First-principles data

Task: estimate the HSE06 result for F on O's site in amorphous In-Ga-Zn oxide (In:Ga:Zn = 2:1:1) (at an O site originally bonded to Ga at 1.83 Å, Ga at 1.88 Å, In at 2.12 Å) (remark: a learned potential made the glass; not checked against measurements; one site in one model).
Answer: transition level below conduction band (+1/-1) -0.87 eV

Task: estimate the PBEsol on r2SCAN+rVV10 geometries result for a free-standing (11-20) film of 10 cation layers cut from wurtzite (P63mc) GaN (with 4 H2O taken up on each face per 29 Å² cell) (remark: not checked against measurements).
Answer: energy relative to the bulk wurtzite (P63mc) phase and free H2O at 0 K -257.5 meV per cation